DFT results

## free-standing (111) slab of polar orthorhombic (Pca21) Hf0.5Zr0.5O2 with 5 cation layers, polar along c, Hf and Zr ordered in alternate layers, after adsorption of 3 H2O on each face of the 45 Å² cell
PBEsol on r2SCAN+rVV10 geometries results
remark: not checked against measurements
energy of the crystal that it was cut from relative to the bulk monoclinic (P21/c) phase: 55.2 meV per cation

## T-phase (P42/nmc) ZrO2 (110) film with 2 layers of metal ions and vacuum on both sides, clean slab with symmetry constraints, indexed to a 3.6 × 3.6 × 5.2 Å bulk cell
LDA on r2SCAN+rVV10 geometries results
remark: not checked against measurements
energy of the crystal that it was cut from relative to the bulk monoclinic (P21/c) phase: 54.7 meV per cation

## free-standing (001) slab of polar orthorhombic (Pca21) HfO2 with 6 cation layers, polar axis: c, cell: 1x2 (52 Å²), adsorbates: OH⁻ (positive face) and H⁺ (negative face), pairs per cell: 3
one-shot HSE06 on r2SCAN+rVV10 orbitals and geometries results
remark: not checked against measurements
energy of the crystal that it was cut from relative to the bulk monoclinic (P21/c) phase: 71.9 meV per cation